Computed values

r2SCAN ΔSCF on r2SCAN+rVV10 geometries gives an F atom (bonded to Mo, and to 2 La of the surface) of intact adsorbed MoF6 on hydroxylated hexagonal La2O3(0001), with 10.0 OH per nm² (coverage 0.83 per nm²) (remark: not checked against measurements; one of several forms of this termination; the surface is metastable, as it has a lower form; a bond of the surface opens) a F 1s CLS in the initial-state approximation, relative to F bonded to Mo in isolated MoF6 molecules of -3.77 eV.